Computed values

C15H12BrNO [P21] was studied in r2SCAN+rVV10, where its volume equals 10.0 Å³/atom.